Calculated properties

compound  case  theory  remark  result
bare Cu(111) surface  reaction Et2S → C2H5S* + C2H5* (Et2S = diethyl sulfide), simulation cell cross-section 0.88 nm²  RPBE//r2SCAN+rVV10  not checked against measurements  ΔE, separated reactants → adsorbed products, annealed surface 0.66 eV
reaction Rh(MeCp)(chd)* → Rh(cyclo[C(CH2)CHCHCHCH])(chd)* + H* on Rh(211)  chd: 1,3-cyclohexadiene  r2SCAN+rVV10//rev-vdW-DF2  this method puts whole depositions too far uphill; a bond is so stretched that an adsorbate may be little more than its pieces; the slab's lower magnetic state isn't used  reaction energy at infinite separation of the adsorbed species -1.79 eV
reaction MoH2Cp2* + O* → MoH2(cyclo[CCHCHCHCH])(Cp)* + OH* on Mo(110)  -  r2SCAN+rVV10//rev-vdW-DF2  this method puts whole depositions too far uphill  reaction energy at infinite separation of the adsorbed species -1.43 eV
loss of one H atom from adsorbed CHNH to the surface, forming HCN* and H*, on Si-terminated Mo3Si(110)  -  rev-vdW-DF2  not checked against measurements  reaction energy at infinite separation of the adsorbed species 0.33 eV
the reaction Al(CH3CH(CH2)CH3)3* + CuCl* → Al(CH3CH(CH2)CH3)3Cl* + Cu* on Al-terminated θ-CuAl2(001)  -  optB88-vdW//rev-vdW-DF2  this method puts whole depositions too far uphill; the surface itself rearranges  reaction energy at infinite separation of the adsorbed species -0.17 eV
methyl-functionalized amorphous SiO2 (model of SiOCH) with 2.8 Si-CH3/nm² and 1.4 OH/nm²  reaction [CH3O3S]* + Ru(EtCp)2 → EtCp* + [CH3O3S]Ru(EtCp) (Ru(EtCp)2 = bis(ethylcyclopentadienyl)ruthenium) at a full inhibitor layer of methanesulfonic acid (bound by MeSO3H + OH* → CH3SO3* + H2O; 0.7 per nm²), simulation cell cross-section 1.45 nm²  rev-vdW-DF2//r2SCAN+rVV10  not checked against measurements; one patch of a glass that a learned potential made; the slab may have a lower form  reaction energy from the separated reactants to the adsorbed products 1.97 eV; ΔE, separated reactants → separated products 2.43 eV
cyclo[C(C)CHCHC(CC)CHCH](ads) → CHCHC(CC)CHCHCC(ads) on Ru(0001)  -  RPBE//rev-vdW-DF2  not checked against measurements  reaction energy at infinite separation of the adsorbed species 0.62 eV
bare TiN(100)  reaction HfCpCl3 → Hf(C5H5)Cl2* + Cl* (HfCpCl3 = trichloro(cyclopentadienyl)hafnium), 1.16 nm² cell  optB88-vdW//r2SCAN+rVV10  not checked against measurements  reaction energy from the separated reactants to the adsorbed products -2.27 eV
BPSG oxide with atomic ratios B/Si = 3/14 and P/Si = 2/14 (simulation cell Si28B6P4O75)  reaction P-O + H2 → P-H + H-O of one molecule with one P-O bond, on average for 3 bonds taken as representative  rev-vdW-DF2 on r2SCAN+rVV10 geometries  the same calculation in r2SCAN+rVV10 missed its lab check on reaction energies; the glass is a bond-switching model  ΔrE relative to the infinitely separated molecule and glass, negative if exoergic 0.37 eV
reaction Ti(N(CH3)2)Cl2* → Ti(N(CH3)2)Cl* + Cl* on Si-terminated C54-TiSi2(111)  -  r2SCAN+rVV10//rev-vdW-DF2  this method puts whole depositions too far uphill  reaction energy at infinite separation of the adsorbed species 0.30 eV
decomposition of surface-bound SiF3CH3 to surface-bound SiF2CH3 and fluorine adatom on Ir(111)  -  rev-vdW-DF2  not checked against measurements  reaction energy at infinite separation of the adsorbed species 0.68 eV
CH2C(CH)CH2(ads) → CH2C(C)CH2(ads) + H(ads) on Si-terminated tetragonal MoSi2(112)  -  r2SCAN+rVV10//rev-vdW-DF2  not checked against measurements  reaction energy at infinite separation of the adsorbed species -0.06 eV
W(110) with 8.0×10¹⁴ F/cm² on its terrace  etch step *WF4 + *F → WF5(g) (the W is an adatom, and takes F from the terrace), 1.13 nm^2 surface supercell  r2SCAN+rVV10  not checked against measurements; the open-shell product is less sure  ΔEr for forming the separated products 4.64 eV; desorption energy of the product molecule 4.01 eV
amorphous Al2O3 with 7.2 OH/nm²  reaction [C5H7O2]* + MoO2Cl2 → Cl* + [C5H7O2]MoO2Cl* at a full inhibitor layer of acetylacetone (enol) (bound by Hacac + OH* → C5H7O2* + H2O; 3.6 per nm²), less one molecule per cell,, simulation cell cross-section 1.11 nm²  HSE06-D3(BJ)//r2SCAN+rVV10  not checked against measurements; a surface atom is drawn up, over an unknown barrier; one patch of a glass that a learned potential made; the slab has a lower form  reaction energy from the separated reactants to the adsorbed products -0.29 eV
(100)-oriented Si0.5Ge0.5 with a 2×1 surface whose dimer atoms each carry one F  etch step (*Ge)(*GeF)(*Si)SiF + F2(g) → (*Ge)(*GeF)SiF2 + *SiF (F2 breaking the Si-Si back bond), reacting Si initially bonded to F (1.59 Å), Si (2.35 Å), Ge (2.39 Å) and Ge (2.47 Å), breaking the 2.35 Å bond, cell area 1.22 nm²  rev-vdW-DF2//r2SCAN+rVV10  not checked against measurements; one random arrangement of the alloy  reaction energy ΔEr (product relative to isolated reactants) -6.94 eV
carbon-doped oxide (SiCOH) with two CH3 for every three Si (amorphous Si27C18O45H54 model)  reaction Si-O + H2 → Si-H + H-O of one molecule with one Si-O bond, at one Si–O–Si linkage of 134°, 1.63 Å breaking bond selected for a low-energy saddle point, target Si bonded to 3 O and 1 C, leaving O to 2 Si  r2SCAN+rVV10  this method missed its lab check on reaction energies; the glass is a bond-switching model  ΔrE relative to the infinitely separated molecule and glass, negative if exoergic 1.21 eV
the reaction Al(CH3CH(CH2)CH3)* + H* → Al* + CH3CH(CH3)CH3* on Al/Sc-terminated Al3Sc(111)  -  RPBE//rev-vdW-DF2  this method puts whole depositions too far uphill  reaction energy at infinite separation of the adsorbed species 0.04 eV
loss of one H atom from adsorbed CH3CH2CH2 to the surface, forming CH3CH2CH* and H*, on Al-terminated Al3Ta(110)  -  rev-vdW-DF2  not checked against measurements  reaction energy at infinite separation of the adsorbed species 0.58 eV
fragmentation of surface-bound Mo(NH)F3 into surface-bound MoF3 and NH on the (001) face of beta-Mo2N terminated by molybdenum and nitrogen  -  optB88-vdW//rev-vdW-DF2  this method puts whole depositions too far uphill  reaction energy at infinite separation of the adsorbed species 0.62 eV
Al–ligand bond scission in adsorbed Al(CH3CH(CH2)CH3)3Cl yielding surface-bound Al(CH3CH(CH2)CH3)2Cl and CH3CH(CH2)CH3 fragments on Al/Ir-terminated IrAl(110)  -  RPBE//rev-vdW-DF2  this method puts whole depositions too far uphill; a bond is so stretched that an adsorbate may be little more than its pieces; an adsorbate has partly split  reaction energy at infinite separation of the adsorbed species -1.04 eV
dissociation step Al(CH3CH(CH2)CH3)I2_ads → Al(CH3CH(CH2)CH3)I_ads + I_ads at the Al-terminated (110) facet of Al3Ti  -  rev-vdW-DF2  this method puts whole depositions too far uphill; an adsorbate has partly split  reaction energy at infinite separation of the adsorbed species 0.03 eV
NH2/NH-terminated amorphous Si3N4 (4.3 NH2/nm², 4.3 NH/nm²)  reaction N-H* + MoO2Cl2 → N-MoO2Cl* + HCl at a full inhibitor layer of 2,2,6,6-tetramethyl-3,5-heptanedione (enol) (bound by Hthd + NH2* → C11H19O2* + NH3; 1.7 per nm²), simulation cell cross-section 1.16 nm²  r2SCAN+rVV10  not checked against measurements; its edge-sharing tetrahedra may be unusually reactive; one patch of a glass that a learned potential made; the slab has a lower form  ΔE, separated reactants → separated products 0.97 eV
the reaction NbBr5* → NbBr4* + Br* on Si-terminated NbSi2(10-12)  -  RPBE//rev-vdW-DF2  this method puts whole depositions too far uphill  reaction energy at infinite separation of the adsorbed species -1.00 eV